First-principles data

copper nickel oxide CuNiO2 [C2/m, No. 12] / r2SCAN+U / ΔHf -0.94 eV atom⁻¹
zinc aluminum antimonide Zn3AlSb3 [C2, No. 5], spin-paired calculation / r2SCAN+rVV10 / ΔHf -0.07 eV atom⁻¹
tungsten carbide W3C2 [Amm2, No. 38] / r2SCAN / ΔHf -0.07 eV atom⁻¹
bismuth zirconium oxide Bi2ZrO5 [P21/c, No. 14] / r2SCAN+rVV10 / ΔHf -2.25 eV atom⁻¹
L10 NiPd [P4/mmm, No. 123] / PBEsol / ΔHf 0.04 eV atom⁻¹
La2Fe4Ge3Si [Amm2] / r2SCAN / ΔHf -0.45 eV atom⁻¹
lanthanum cobalt aluminum oxide LaCo2AlO5 [P3c1, No. 158] / r2SCAN+U / ΔHf -2.45 eV atom⁻¹
Ni2S2Te [P4/mmm, No. 123] / r2SCAN+rVV10 / ΔHf -0.16 eV atom⁻¹
LiAl2O3F [R-3m] / r2SCAN / ΔHf -3.15 eV atom⁻¹
F2K2O5SrTc2 [I4/mmm, No. 139] / HSE06 / ΔHf -2.24 eV atom⁻¹
Pt-Zn-Sn compound Pt3Zn5Sn2 [P-3m1, No. 164] / r2SCAN / ΔHf -0.46 eV atom⁻¹
lanthanum gold indium oxide LaAu2InO4 [Pbcn, No. 60] / r2SCAN / ΔHf -1.72 eV atom⁻¹